* Ti3TaC2N2 (R-3m): DFT-r2SCAN bulk modulus 295 GPa
* Cr-Tc compound CrTc (Pm-3m): DFT-r2SCAN bulk modulus 247 GPa